Formula; Space group; Method; V/N [Å3/atom]
In7GaNSb7; Cm, #8; PBEsol; 30.6
TaNb; Cmmm; PBEsol; 17.6